{"formula": "orthorhombic PtNb4", "sg": "Fmmm", "xc": "r2SCAN+D3(BJ)", "volume [Å³ per atom]": 17}
{"formula": "rhombohedral AlLuIn2S6", "sg": "R3", "xc": "optB88-vdW", "hole mass (harmonic mean over directions) [m_e]": 0.974}
{"formula": "monoclinic Ta2Mg2IBr7", "sg": "Cm", "xc": "DFT-LDA", "calculated band gap [eV]": 0.0}
{"formula": "monoclinic GaAlInAs2Sb", "sg": "Cm", "xc": "vdW-DF2", "volume [Å³ per atom]": 30}
{"formula": "orthorhombic tridymite (SiO2)", "sg": "C2221", "xc": "DFT (PBEsol)", "lowest optical phonon at the zone centre (negative if imaginary) [cm⁻¹]": 40.90}
{"formula": "MgZnC4N4S4", "sg": "I-4", "xc": "GW (G0W0 from HSE06)", "calculated band gap [eV]": 7.0}
{"formula": "rhombohedral Ga2In5P5As2", "sg": "R3m", "case": "at 2 GPa", "xc": "r2SCAN+D3(BJ)-ATM", "calculated band gap [eV]": 0.7}
{"formula": "tetragonal ordered Mg0.4Cd0.6Se", "sg": "I-4m2", "case": "-0.5% equibiaxial strain in (001)", "xc": "DD-r2SCANH", "calculated band gap [eV]": 2.8}